r²SCANh run on VCa5O6 (space group C2/m), +1% uniaxial strain along [010] (remark: not the ground state) finished: calculated band gap = 2.43 eV
r2SCAN run on Hg2Li2PSb (space group R3m), -1% uniaxial strain along [1-100] finished: lowest zone-center optical phonon frequency (negative if imaginary) = 27.56 cm^-1
r²SCAN+SOC run on AgPtTi (space group P4/nmm) finished: volume = 16.3 Å3/atom
PET-MAD-S 1.6 (machine-learned potential) run on Rh6NbV (space group P4/mmm) finished: shear modulus (VRH average) = 133.7 GPa, Young's modulus E in the Hill approximation = 337.5 GPa, second-order elastic constant C11 = 434.1 GPa, second-order elastic constant C12 = 102.1 GPa, second-order elastic constant C13 = 173.1 GPa, second-order elastic constant C33 = 361.6 GPa
HSE06 run on SnHf3O8 (space group P-43m) finished: calculated band gap = 5.76 eV
HSE06 run on HfTiMoCu (space group P4mm) finished: volume = 16.5 Å3/atom
PBEsol run on Co5IrNi3 (space group P31m) finished: formation energy from the elements = 0.02 eV per atom
WC run on ordered Sn0.5Ge0.5 (space group Pmma), at 2 GPa finished: volume = 28.3 Å3/atom
HISS run on W3TaHf4Si4 (space group I-42m), -2.25% biaxial strain in the (001) plane finished: calculated band gap = 0.00 eV
PBEsol run on TiAgNaRb2Se4 (space group C222) finished: orientationally averaged electronic relative permittivity εr,∞ = 4.711, zero-frequency electronic refractive index (directional average) = 2.171
r2SCAN run on CaKClBr2 (space group Cmcm) finished: lattice constant a = 4.252 Å, cell parameter along the b axis = 14.09 Å, cell length c = 10.23 Å, ρ = 2.973 g/cc, mean nearest-neighbour distance = 2.890 Å, average nearest-neighbor distance around K (CN = 8) = 3.367 Å
r²SCANh run on AgMoFr2Cl6 (space group Fm-3m), on the lattice of Fr2MoAgBr6 finished: calculated band gap = 2.32 eV
HSE06+D3(BJ) run on GaIn3Se2S2 (space group R3m), +3% uniaxial strain along [11-20] finished: volume = 25.8 Å3/atom
MACE-MPA-0 (machine-learned potential) run on W2SO5 (space group P4mm) (remark: doubtful: it relaxed to a cell whose proportions differ from the given one's by over 8%) finished: volume = 22.7 Å3/atom
HSE06+D3(BJ) run on P4Se3 (space group Pnma), on the lattice of As4Se3 (remark: without LO-TO splitting) finished: ω_max(Γ) = 514 cm^-1
HISS+SOC run on VCu2TeS3 (space group Cm), -0.75% biaxial strain in the (001) plane finished: electronic density of states near the Fermi level (within about 0.2 eV) = 0.411 states/eV per atom